First-principles data

4H-SiC, W_{C}, 4H, W_C(h), off-center and interstitial-plus-vacancy-like, charge +3, 1 unpaired electron, [W_C] = 1e20 cm⁻³, free-carrier scattering not included, direction-averaged value / PBEsol (partly with r2SCAN force constants) + T-matrix and Boltzmann transport (remark: the same calculation in r2SCAN missed its lab check on dopants that give free carriers; leaves out scattering by the defect's spin or reorientation; from a small supercell, whose images affect the defect strongly) / lattice thermal conductivity at 300 K (with only the defect's mass change) 127 W/(m K)